DFT results

According to r2SCAN, Zr2AgCd (P4/mmm) has a net magnetization of 0.00 μ_B/atom.